| Compound | Space group | Method | Calculated energy gap [eV] |
|---|---|---|---|
| tetragonal BrH8ISb2 | P4mm, #99 | HSE06+D3 | 4.0 |